First-principles data

## Ta$_{3}$Ru (P4/mmm, no. 123)
DFT (r2SCAN) results
N(E$_{F}$) with SOC: 0.36 per eV per atom
cohesion energy calculated with SO coupling: 7.48 eV atom⁻¹

## AuZnIn$_{4}$ (P4/mmm, no. 123)
DFT (r2SCAN) results
N(E$_{F}$) with SOC: 0.35 per eV per atom

## Y2PdPtAl4 (Amm2)
DFT (r2SCAN) results
N(E$_{F}$) with SOC: 0.35 per eV per atom

## TiTa$_{2}$Se$_{4}$ (C2/m, no. 12)
DFT (r2SCAN) results
N(E$_{F}$) with SOC: 0.47 per eV per atom

## HfPd$_{4}$Au$_{2}$ (P1, no. 1)
DFT (r2SCAN) results
N(E$_{F}$) with SOC: 0.30 per eV per atom

## Sr$_{2}$AgAu$_{4}$Sn$_{3}$ (P$\bar{4}$m2, no. 115)
DFT (r2SCAN) results
N(E$_{F}$) with SOC: 0.34 per eV per atom

## Y$_{3}$Pt$_{3}$Al (Cmcm, no. 63)
DFT (r2SCAN) results
N(E$_{F}$) with SOC: 0.49 per eV per atom
cohesion energy calculated with SO coupling: 5.70 eV atom⁻¹

## Ta$_{3}$Fe$_{5}$B$_{2}$ (P4/mbm, no. 127)
DFT (r2SCAN) results
N(E$_{F}$) with SOC: 0.29 per eV per atom
cohesion energy calculated with SO coupling: 6.06 eV atom⁻¹